Cs4MgAs2Cl12 (R-3m) | PBEsol (remark: doubtful) | electron effective mass 0.54 m_e
Li8TiGeO8 (Amm2), on the lattice of Li8SiGeO8 | PBEsol+U (remark: doubtful) | hole mass (harmonic mean over directions) 3.323 m_e
vanadium (V) (Im-3m), +1% isotropic strain within the (110) plane | PBEsol | density of states within about 0.2 eV of the Fermi level 1.719 states/eV per atom | mean Fermi velocity 4.045 10⁵ m/s | energy relative to the unstrained cell 1.276 meV/atom | mean in-plane stress, positive in tension 1.723 GPa
rock-salt hafnium nitride | r2SCAN+SOC | density of states within about 0.2 eV of the Fermi level 0.293 states/eV per atom | mean Fermi velocity 11.00 10⁵ m/s
Hg4S2SeTe (P3m1), ordered P3m1 structure with 20% unlike-atom pairs | PBEsol (remark: doubtful) | formation energy -0.14 eV/atom
Mn3Fe8Co (R32), -0.75% [1-100] uniaxial strain | PET-OMat-S (machine-learned potential) | volume 10.2 Å³/atom
magnesium orthogermanate (Mg2GeO4) (P-3m1) | r2SCAN+D3(BJ) | hole mass (harmonic mean over directions) 8.794 m_e
molybdenum disulfide (MoS2), free-standing 2D crystal, in-plane uniaxial ε = -1.6%, ⊥ shortest lattice translation | LDA | ionization potential 6.00 eV
TaNbO5 (Pmm2), +2% biaxial strain in the (001) plane | PBE | longest distance from O to its first shell of neighbours 2.099 Å | strain normal to the (001) plane -1.291 %
MgSc2C2 (P-6m2), +1% isotropic strain within the (0001) plane | HSE06 | computed smallest direct gap 0.758 eV
Pb2SnTiO6 (Fm-3m) | PBE | formation energy -1.76 eV/atom
In2CS (P3m1) | PBEsol | lowest optical phonon at the zone centre (negative if imaginary) 64.06 cm⁻¹